Calculated properties

GaMoO4 (I4_1md) by BEEF-vdW (remark: doubtful: it includes the strain energy of another functional's geometry) → E_form -1.83 eV/atom